{"formula": "Langmuir–Hinshelwood step NH3* + O* → NH2* + OH* on the (111) surface of Ir precovered with 9.7 O per nm²", "case": "supercell area of 1.03 nm²", "xc": "optB88-vdW//rev-vdW-DF2", "remark": "not checked against measurements; the layer rearranges into a higher form than its reference, and a lower one may exist; the search may have missed a lower arrangement of the layer", "reaction energy (each species adsorbed separately) [eV]": 0.64}
{"formula": "SiCl3OH adsorbed on Si-terminated tetragonal WSi2(112) precovered with 12.9 O per nm²", "case": "1.24 nm² cell", "xc": "optB88-vdW//rev-vdW-DF2", "remark": "the same calculation in rev-vdW-DF2 missed its lab check on clean surfaces; the surface itself rearranges; it may split as it lands; may include a further rebuilding of the surface; it binds differently on the clean surface", "change in adsorption energy from the clean surface (positive if weaker) [eV]": -0.63}
{"formula": "α-cristobalite SiO2(101) with 4.9 single silanols per nm²", "case": "gain peak (mostly the O-H stretch of weakly hydrogen-bonded OH bonded to Si; the lower in wavenumber of 2 such) in the infrared difference spectrum (after less before, reacting groups only, field normal to the surface, 20 cm-1 line width) of the step La-O-H* + HfCl4 → La-O-HfCl3* + HCl (earlier: LaCp3 binds at O-H and loses Cp as CpH, then H2O replaces the grafted group's Cp with OH, releasing CpH (twice)), 1.6 nm² cell", "xc": "r2SCAN+rVV10", "remark": "not checked against measurements; other bonds also changed, which the equation doesn't show; the product may have lower forms", "infrared intensity gained (per cell, as that of one line of the same height) [km/mol]": 96}
{"formula": "CH4 adsorbed on clean zinc-blende ZnS(110)", "case": "coverage 0.82 × 10¹⁴ cm⁻², molecular state", "xc": "ωB97M-V//r2SCAN+rVV10", "remark": "the same calculation in r2SCAN+rVV10 missed its lab check", "adsorption energy (negative if bound) [eV]": -0.24}
{"formula": "a-InGaZnO (In:Ga:Zn = 2:1:1)", "case": "Ga atom (neighbours O at 1.82, 1.84 and 1.90 Å; H at 1.60 Å; nearest metal Ga at 3.06 Å; 1.6 Å from the defect) at an O vacancy holding one H (charge -1; as H on metal; the missing O was bonded to 2 In and 1 Ga; nearest metals In at 2.0 Å, In at 2.1 Å, Ga at 2.1 Å, Zn at 2.7 Å and Zn at 3.2 Å)", "xc": "LAK on r2SCAN geometries", "remark": "such values missed their lab check; a learned potential made the glass; it may ionize in a larger cell; metals trap two of the electrons, and in HSE06 such forms are almost never as stable as charge +1", "quadrupole coupling C_Q of ⁷¹Ga [MHz]": -16.1, "field-gradient asymmetry η": 0.82}
{"formula": "the reaction Co(CH3C(O)CHC(CH2)O)(acac)2* → Co(acac)2* + CH3C(O)CHC(CH2)O* on Co(0001)", "case": "acac: acetylacetonate", "xc": "RPBE//rev-vdW-DF2", "remark": "close to its periodic image, so may depend on the cell's size; only an estimate, as no saddle converged", "activation barrier from the adsorbed reactant [eV]": 1.65}
{"formula": "AlN", "case": "C_N-Mg_Al, charge state +1, total spin 1/2, approximate point group C1", "xc": "r2SCAN on HSE06 geometries", "remark": "this charge is never the stable one", "net spin on all the Al atoms [electrons]": 0.08, "net spin on all the C atoms [electrons]": 0.66, "net spin on all the Mg atoms [electrons]": 0.04, "net spin on all the N atoms [electrons]": 0.22}
{"formula": "first transition state in the aqueous cleavage of the Si-O bond of SiF3-OSn(OH)3 (a cluster model of a silicate of Sn) by acid hydrolysis with H3O⁺", "case": "3 further explicit waters, etchant at 1 mol/L, associative path; at this point: Si-O forms and H transfer", "xc": "ωB97M-V/SMD//B3LYP-D4", "Si-O Wiberg bond order (bond to the leaving group)": 0.76, "intrinsic atomic orbital charge on the central Si [e]": 2.01, "intrinsic atomic orbital charge on the leaving O [e]": -1.03, "Si-O Wiberg bond order (forming bond)": 0.45}
{"formula": "RuCl2(CO)3···SiF2 reactant complex on the gas-phase insertion pathway to Ru(SiClF2)Cl(CO)3", "case": "singlet spin state", "xc": "PBE0-D3(BJ)//ωB97X-D3(BJ)", "remark": "not checked against measurements", "enthalpy at 298 K relative to the separated reactants [kJ/mol]": -87.1}
{"formula": "GaN", "case": "Si_N, neutral spin-1/2 defects at 1×10²⁰ cm⁻³, direction-averaged", "xc": "r2SCAN + T-matrix and Boltzmann transport", "remark": "this method missed its lab check; leaves out scattering by the defect's spin or reorientation; the change in the bonds probably reaches beyond the atoms calculated", "lattice thermal conductivity at 300 K (free paths limited by boundaries to 20 nm) [W/(m K)]": 14.6, "lattice thermal conductivity at 300 K (free paths limited by boundaries to 100 nm) [W/(m K)]": 29.0, "lattice thermal conductivity at 300 K (free paths limited by boundaries to 1000 nm) [W/(m K)]": 47.6}
{"formula": "rutile-phase TiO2 containing 1 Y and 1 V in place of Ti atoms per 16 formula units", "case": "minimum-energy configuration among those examined, no residual stress, sp. gr. Cm, rutile parent-cell axes (a ≤ b)", "xc": "DFT (PBEsol)", "remark": "the same calculation in PBEsol on the r2SCAN+rVV10 structure missed its lab check; the rutile cell can't hold a distortion that may lower it; its symmetry isn't settled", "optical permittivity along a": 6.89, "optical permittivity along b": 6.89, "optical permittivity along c": 8.21}
{"formula": "anatase (TiO2)", "case": "Ni_Ti, net magnetization 1 μB (q = +1), 0 μB (q = 0)", "xc": "HISS", "remark": "the same atoms are lower as another defect; a lower electronic state was found; such barriers missed their lab check, and real ones can be far lower", "classical capture barrier from the configuration-coordinate curves (electron capture at charge +1) [eV]": 0.63, "Marcus capture barrier (electron capture at charge +1) [eV]": 0.43}
{"formula": "the aqueous cleavage of the Si-O bond of Si(OSiH3)F2-OSiH3 (a cluster model of SiO2) by H3PO4", "case": "no further explicit waters, etchant at 1 mol/L, associative path", "xc": "PBE0-D3(BJ)/SMD//B3LYP-D4", "remark": "this method missed its lab check", "Gibbs energy barrier at 25 °C (largest rise from the reactants or any minimum reached first) [kJ/mol]": 59.0, "log10 of the Eyring rate per bond in s⁻¹ (25 °C, 1 mol/L of etchant)": 2.5}
{"formula": "4H-SiC", "case": "C_Si-Ga_Si, 4H polytype, charge 0, Cs symmetry, atom: the defect's C, with 4 C as neighbours", "xc": "r2SCAN meta-GGA", "on-site force constant (stiffest axis, with all other atoms held) [eV/Å²]": 23.4, "on-site force constant (middle axis, with all other atoms held) [eV/Å²]": 19.8, "on-site force constant (softest axis, with all other atoms held) [eV/Å²]": 17.1}
{"formula": "gaseous PtMe2(cod)", "case": "name: (1,5-cyclooctadiene)dimethylplatinum", "xc": "G0W0@ωB97X-D3(BJ)//ωB97X-D3(BJ)", "remark": "not checked against measurements", "binding energy of occupied level 1 (counted from the highest, with levels of like energy grouped) [eV]": 7.9, "binding energy of occupied level 2 (counted from the highest, with levels of like energy grouped) [eV]": 8.8, "binding energy of occupied level 3 (counted from the highest, with levels of like energy grouped) [eV]": 9.0, "binding energy of occupied level 4 (counted from the highest, with levels of like energy grouped) [eV]": 9.0, "binding energy of occupied level 5 (counted from the highest, with levels of like energy grouped) [eV]": 9.2, "binding energy of occupied level 6 (counted from the highest, with levels of like energy grouped) [eV]": 11.3}
{"formula": "a-InGaZnO (In:Ga:Zn = 3:1:2)", "case": "Zn atom (bonded to 4 O; 2.29 Å from the defect) at an O vacancy with one H 3.3 Å away (charge -1; as H on metal; the missing O was bonded to 3 In and 1 Zn; the metals nearest to the vacant site are In at 1.7 Å, In at 2.1 Å, In at 2.5 Å, In at 2.7 Å and Zn at 3.7 Å)", "xc": "r2SCAN meta-GGA", "remark": "such values missed their lab check; a learned potential made the glass; it may ionize in a larger cell; metals trap two of the electrons, and in HSE06 such forms are almost never as stable as charge +1", "quadrupole coupling C_Q of ⁶⁷Zn [MHz]": -22.3, "field-gradient asymmetry η": 0.54}
{"formula": "Al(111) clean surface", "case": "reaction Cu(acac)2 → Cu(acac)* + acac* (dissociative adsorption), 1.10 nm² supercell", "xc": "RPBE//r2SCAN+rVV10", "remark": "r2SCAN+rVV10 missed its lab check on barriers; a barrierless path may exist; a higher saddle may lie on the way; crowded by its periodic images; the saddle covers only a later part of the step", "activation barrier (from the start of the path) [eV]": 0.19, "transition-state energy (relative to the separated reactants) [eV]": -0.87}
{"formula": "amorphous gallium zinc oxide with an atomic Ga:Zn ratio of 1:5", "case": "Ga atom (bonded to 4 O; 3.41 Å from the defect) at an O vacancy (charge 0; the missing O was bonded to 2 Ga and 1 Zn; nearest metals Ga at 1.5 Å, Ga at 1.5 Å, Zn at 2.1 Å, Zn at 3.0 Å and Zn at 3.4 Å)", "xc": "r2SCAN meta-GGA", "remark": "not checked against measurements; a learned potential made the glass; with the core hole its sign may differ", "initial-state Ga 1s binding-energy shift (relative to its element's mean in the defect-free film) [eV]": 0.05, "initial-state Ga 1s binding-energy shift (relative to the same atom without the defect) [eV]": 0.03}
{"formula": "clean W(110) surface", "case": "Se atom (bonded to 4 W of the surface) of reacted H2Se (split into Se (on W) and 2 × H (on W)), adsorbate coverage of 0.88 per nm²", "xc": "RPBE ΔSCF on r2SCAN+rVV10 geometries", "remark": "its lab check passed, but had no case like this; its calibration, in a metal, may not carry over; other products may be lower", "core-level Se 3d5/2 binding energy (from the Fermi level, calibrated to one measured line) [eV]": 54.30}
{"formula": "HfO2", "sg": "Pca21", "case": "Ti on Hf's site next to interstitial H, charge 0, C1 symmetry, local vibrational mode: the 2nd highest of 3, a bend or wag of H across its bond to O", "xc": "r2SCAN meta-GGA", "harmonic wavenumber [cm-1]": 895, "harmonic wavenumber (¹⁸O in place of ¹⁶O at an O 0.97 Å from the defect's H) [cm-1]": 894}
{"formula": "the reactant complex of the gas-phase protolysis GaF3 + PH3 → Ga(PH2)F2 + HF", "case": "singlet", "xc": "PBE0-D3(BJ)//ωB97X-D3(BJ)", "remark": "not checked against measurements", "enthalpy at 298 K relative to the separated reactants [kJ/mol]": -91.5}
{"formula": "HfO2/SiO2 bilayer on (001) silicon", "case": "Si atom (bonded to 4 O at 1.61 to 1.64 Å; bonded to the added O; 2.6 Å into the amorphous SiO2 from the Si/SiO2 interface at the channel's upper face) at interstitial O (charge 0; 1.4 Å into the amorphous SiO2 from the Si/SiO2 interface at the channel's upper face) in a stack", "xc": "PBEsol ΔSCF on HSE06 geometries", "remark": "atoms' shifts narrowly missed their lab check; one small model of the interface; atoms move off their sites; the frozen core made Si's shifts 12% too large in test molecules; includes this model's interface dipole", "core-level Si 2p binding-energy shift (relative to the mean line inside the Si without the defect) [eV]": 3.71, "initial-state part of the Si 2p shift (relative to the mean line inside the Si without the defect) [eV]": 1.66, "final-state (screening) part of the Si 2p shift (relative to the mean line inside the Si without the defect) [eV]": 2.05}
{"formula": "Ni3Si", "sg": "Pm-3m", "case": "Co migration by the vacancy mechanism, on Ni's site, paired with a vacancy of Ni", "xc": "RPBE on r2SCAN geometries", "remark": "not checked against measurements; an upper bound; activation energies built on it missed their lab check", "migration barrier (in all three dimensions) [eV]": 1.00, "top of the highest hop in which the guest moves (above the lowest guest-vacancy pair) [eV]": 1.00}
{"formula": "OH-terminated amorphous InGaZnO4 (6.9 OH nm⁻²)", "case": "C atom (bonded to 2 H and 2 C) of intact adsorbed (3-dimethylaminopropyl)dimethylindium, adsorbate coverage of 0.86 per nm²", "xc": "HSE06 ΔSCF on r2SCAN+rVV10 geometries", "remark": "not checked against measurements; one small patch, and a learned potential made the glass; the surface is metastable, as it has a lower form; partly dissociated, with a bond stretched by over 18%; a bond of the surface opens", "core-level C 1s binding-energy shift (relative to C bonded to 2 H and 2 C in gaseous InMe2(dmp)) [eV]": -0.79}